Simulation summary

compound  case  method  bond length d_N–H in the product for the bond formed in the reaction [Å]
hydroxylated (101) face of α-cristobalite (SiO2) bearing 4.9 Q³ silanols per nm²  etch step (*NH)SiF(CH3)2 + HF(g) + NH3(g) → *NH2 + NH3(g) + SiF2(CH3)2(g) (HF breaking the last Si-N back bond, with NH3 as the proton's relay), supercell cross-section 1.63 nm²  r2SCAN+rVV10  1.01